First-principles data

Q: What does r2SCAN give for Mg2Pd4AuBi [R-3m]?
A: The bare intraband plasma frequency ħω_p is 4.96 eV, the minimum Drude plasma frequency over polarization directions is 4.02 eV, the Q_LSP (−ε′/ε″) at 633 nm is 0.39, the percentage of solar radiation absorbed by an opaque slab is 37 %, the T_lum (film thickness 10 nm) is 34 % and the width of the hyperbolic frequency range is 0.00 eV.

Task: estimate the r2SCAN result for YPt2ZnAl [No. 119].
Answer: bare intraband plasma frequency ħω_p 5.77 eV, minimum Drude plasma frequency over polarization directions 5.04 eV, lowest volume plasmon energy E_p 13.46 eV, Q_LSP (−ε′/ε″) at 633 nm 0.96, percentage of solar radiation absorbed by an opaque slab 32 % and T_lum (film thickness 10 nm) 43 %

Task: estimate the r²SCAN+rVV10 result for Sr2Ag4InBi3 [No. 115].
Answer: bare intraband plasma frequency ħω_p 3.49 eV, minimum Drude plasma frequency over polarization directions 1.64 eV, lowest volume plasmon energy E_p 11.19 eV, percentage of solar radiation absorbed by an opaque slab 47 %, T_lum (film thickness 10 nm) 34 % and width of the hyperbolic frequency range 0.00 eV

Task: estimate the r2SCAN result for HoRhZn [Pnma].
Answer: bare intraband plasma frequency ħω_p 4.05 eV, minimum Drude plasma frequency over polarization directions 3.12 eV, lowest volume plasmon energy E_p 13.69 eV, Q_LSP (−ε′/ε″) at 633 nm 0.08, percentage of solar radiation absorbed by an opaque slab 40 % and T_lum (film thickness 10 nm) 22 %

Task: estimate the r2SCAN result for LaNiSn [No. 189].
Answer: bare intraband plasma frequency ħω_p 1.99 eV, minimum Drude plasma frequency over polarization directions 1.53 eV, lowest volume plasmon energy E_p 13.48 eV, percentage of solar radiation absorbed by an opaque slab 45 %, T_lum (film thickness 10 nm) 21 % and width of the hyperbolic frequency range 0.00 eV

Q: What does r2SCAN give for Sc12Cu6In [No. 204]?
A: The bare intraband plasma frequency ħω_p is 1.63 eV, the lowest volume plasmon energy E_p is 12.97 eV, the Q_LSP (−ε′/ε″) at 633 nm is 0.36, the percentage of solar radiation absorbed by an opaque slab is 41 %, the T_lum (film thickness 10 nm) is 29 % and the mean imaginary part of the interband dielectric function from 800 to 2500 nm is 44.

Task: estimate the r2SCAN result for TbMnSi [No. 129].
Answer: bare intraband plasma frequency ħω_p 1.18 eV, minimum Drude plasma frequency over polarization directions 1.10 eV, lowest volume plasmon energy E_p 15.62 eV, percentage of solar radiation absorbed by an opaque slab 51 %, T_lum (film thickness 10 nm) 26 % and width of the hyperbolic frequency range 0.00 eV

Q: What does r2SCAN give for ordered Zr0.5Ti0.5Cu [No. 225]?
A: The bare intraband plasma frequency ħω_p is 3.97 eV, the lowest volume plasmon energy E_p is 14.00 eV, the Q_LSP (−ε′/ε″) at 633 nm is 0.22, the percentage of solar radiation absorbed by an opaque slab is 43 %, the T_lum (film thickness 10 nm) is 43 % and the mean imaginary part of the interband dielectric function from 800 to 2500 nm is 38.

Task: estimate the r2SCAN result for Ca3GaAlSn2 [No. 44].
Answer: bare intraband plasma frequency ħω_p 2.63 eV, minimum Drude plasma frequency over polarization directions 1.26 eV, lowest volume plasmon energy E_p 12.60 eV, percentage of solar radiation absorbed by an opaque slab 56 %, T_lum (film thickness 10 nm) 22 % and width of the hyperbolic frequency range 0.55 eV

Q: What does r2SCAN give for NiCuAu [Cmcm]?
A: The bare intraband plasma frequency ħω_p is 5.57 eV, the minimum Drude plasma frequency over polarization directions is 5.51 eV, the Q_LSP (−ε′/ε″) at 633 nm is 0.42, the percentage of solar radiation absorbed by an opaque slab is 33 %, the T_lum (film thickness 10 nm) is 25 % and the width of the hyperbolic frequency range is 0.00 eV.

Q: What does r2SCAN give for PaCoGeH [No. 187]?
A: The bare intraband plasma frequency ħω_p is 2.09 eV, the minimum Drude plasma frequency over polarization directions is 1.70 eV, the lowest volume plasmon energy E_p is 17.23 eV, the percentage of solar radiation absorbed by an opaque slab is 47 %, the T_lum (film thickness 10 nm) is 20 % and the width of the hyperbolic frequency range is 0.00 eV.

Q: What does r2SCAN give for Pd3Te2Se6 [No. 148]?
A: The bare intraband plasma frequency ħω_p is 3.02 eV, the minimum Drude plasma frequency over polarization directions is 2.69 eV, the percentage of solar radiation absorbed by an opaque slab is 51 %, the T_lum (film thickness 10 nm) is 35 % and the mean imaginary part of the interband dielectric function from 800 to 2500 nm is 20.

Task: estimate the r2SCAN result for PdPt2Zn3 [No. 123].
Answer: bare intraband plasma frequency ħω_p 7.26 eV, minimum Drude plasma frequency over polarization directions 6.54 eV, lowest volume plasmon energy E_p 15.94 eV, Q_LSP (−ε′/ε″) at 633 nm 0.39, percentage of solar radiation absorbed by an opaque slab 34 % and T_lum (film thickness 10 nm) 33 %

Q: What does r2SCAN give for D022 TaAl3?
A: The bare intraband plasma frequency ħω_p is 1.98 eV, the lowest volume plasmon energy E_p is 18.08 eV, the percentage of solar radiation absorbed by an opaque slab is 48 %, the T_lum (film thickness 10 nm) is 15 %, the width of the hyperbolic frequency range is 0.00 eV and the mean imaginary part of the interband dielectric function from 800 to 2500 nm is 12.

Q: What does r2SCAN give for Ca3Cu2Zn7 [R-3m]?
A: The bare intraband plasma frequency ħω_p is 5.04 eV, the minimum Drude plasma frequency over polarization directions is 4.83 eV, the lowest volume plasmon energy E_p is 11.81 eV, the Q_LSP (−ε′/ε″) at 633 nm is 2.0, the percentage of solar radiation absorbed by an opaque slab is 22 % and the T_lum (film thickness 10 nm) is 38 %.

Task: estimate the r2SCAN result for filled β-Mn-type Mo3Pd2N.
Answer: bare intraband plasma frequency ħω_p 1.48 eV, lowest volume plasmon energy E_p 11.60 eV, Q_LSP (−ε′/ε″) at 633 nm 0.07, percentage of solar radiation absorbed by an opaque slab 34 %, T_lum (film thickness 10 nm) 11 % and mean imaginary part of the interband dielectric function from 800 to 2500 nm 67

Q: What does r2SCAN give for Y4AuTeS2 [No. 10]?
A: The bare intraband plasma frequency ħω_p is 2.98 eV, the minimum Drude plasma frequency over polarization directions is 2.34 eV, the lowest volume plasmon energy E_p is 15.57 eV, the Q_LSP (−ε′/ε″) at 633 nm is 0.41, the percentage of solar radiation absorbed by an opaque slab is 50 % and the T_lum (film thickness 10 nm) is 50 %.

Q: What does r2SCAN give for ScPd6Al5 [Cmmm]?
A: The bare intraband plasma frequency ħω_p is 5.59 eV, the minimum Drude plasma frequency over polarization directions is 5.19 eV, the lowest volume plasmon energy E_p is 16.69 eV, the Q_LSP (−ε′/ε″) at 633 nm is 0.29, the percentage of solar radiation absorbed by an opaque slab is 36 % and the T_lum (film thickness 10 nm) is 35 %.

Task: estimate the r2SCAN result for Pd6Zn2As [No. 136].
Answer: bare intraband plasma frequency ħω_p 4.62 eV, minimum Drude plasma frequency over polarization directions 4.32 eV, Q_LSP (−ε′/ε″) at 633 nm 0.32, percentage of solar radiation absorbed by an opaque slab 36 %, T_lum (film thickness 10 nm) 27 % and width of the hyperbolic frequency range 0.00 eV

Q: What does r2SCAN give for Ca2Ru2Rh3B4 [No. 69]?
A: The bare intraband plasma frequency ħω_p is 3.29 eV, the minimum Drude plasma frequency over polarization directions is 2.69 eV, the lowest volume plasmon energy E_p is 15.51 eV, the Q_LSP (−ε′/ε″) at 633 nm is 0.06, the percentage of solar radiation absorbed by an opaque slab is 48 % and the T_lum (film thickness 10 nm) is 34 %.

Task: estimate the r2SCAN result for LuTl3 [Pm-3m].
Answer: bare intraband plasma frequency ħω_p 6.96 eV, lowest volume plasmon energy E_p 11.13 eV, Q_LSP (−ε′/ε″) at 633 nm 1.4, percentage of solar radiation absorbed by an opaque slab 22 %, T_lum (film thickness 10 nm) 25 % and mean imaginary part of the interband dielectric function from 800 to 2500 nm 52

Task: estimate the r2SCAN result for ZrNiPdAl [No. 186].
Answer: bare intraband plasma frequency ħω_p 4.47 eV, minimum Drude plasma frequency over polarization directions 3.77 eV, lowest volume plasmon energy E_p 14.08 eV, percentage of solar radiation absorbed by an opaque slab 48 %, T_lum (film thickness 10 nm) 26 % and width of the hyperbolic frequency range 0.00 eV

Q: What does r2SCAN give for CaAuZn2Ga [No. 44]?
A: The bare intraband plasma frequency ħω_p is 6.50 eV, the minimum Drude plasma frequency over polarization directions is 6.02 eV, the lowest volume plasmon energy E_p is 11.79 eV, the Q_LSP (−ε′/ε″) at 633 nm is 1.0, the percentage of solar radiation absorbed by an opaque slab is 27 % and the T_lum (film thickness 10 nm) is 28 %.

Q: What does r2SCAN give for BaPdPtIn5 [Imm2]?
A: The bare intraband plasma frequency ħω_p is 4.48 eV, the minimum Drude plasma frequency over polarization directions is 3.88 eV, the lowest volume plasmon energy E_p is 11.22 eV, the Q_LSP (−ε′/ε″) at 633 nm is 0.59, the percentage of solar radiation absorbed by an opaque slab is 35 % and the T_lum (film thickness 10 nm) is 26 %.